First-principles data

Te-alloyed anatase TiO2 with 2 Te on the Ti sublattice per 8 formula units, one quasi-random cell, stress-free, space group P-1, the ideal anatase cell's axes a ≤ b, single domain at 0 K and fixed strain | r²SCAN+rVV10 with PBEsol's Born charges and ε∞ (remark: this method missed its lab check) | mean static permittivity: 38.7 | static permittivity along a: 24.6 | static permittivity along b: 42.5 | static permittivity along c: 49.0
anatase TiO2:Bi,H (1 Bi replacing Ti, 1 interstitial H, 8-formula-unit cell), lowest arrangement found, stress-free, space group P1, the ideal anatase cell's axes a ≤ b, single domain at 0 K and fixed strain | LDA (remark: the same calculation in r2SCAN+rVV10 missed its lab check; the cell is polar, so this may be a frozen ferroelectric's response) | mean static permittivity: 34.1 | static permittivity along a: 41.4 | static permittivity along b: 33.9 | static permittivity along c: 27.1
rutile TiO2 with 1 Dy for Ti and 1 interstitial H in 8 formula units, lowest arrangement found, stress-free, space group P1, the ideal rutile cell's axes a ≤ b, single domain at 0 K and fixed strain | PBEsol (remark: the same calculation in r2SCAN+rVV10 missed its lab check; the cell is polar, so this may be a frozen ferroelectric's response; undoped rutile TiO2 comes out much too soft) | mean static permittivity: 68.3 | static permittivity along a: 60.6 | static permittivity along b: 68.1 | static permittivity along c: 76.1
P21/c monoclinic phase of ZrO2 with Al dopants at 6.25% of cation sites and charge-neutralizing O vacancies at 1.56% of sites, clamped to the polar phase's (111) plane at +2% biaxial strain, in its own lowest orientation, one quasi-random Zr30Al2O63 cell | LDA (remark: not checked against measurements) | mean static permittivity (at fixed strain): 21.1 | static permittivity normal to the film (at fixed strain, with its long axis at about 55° to the film's normal, its twofold axis at about 55° to the film's normal and the normal within its obtuse angle): 20.6 | mean optical permittivity: 5.35 | lowest principal static permittivity (at fixed strain): 18.0 | middle principal static permittivity (at fixed strain): 21.6 | highest principal static permittivity (at fixed strain): 23.7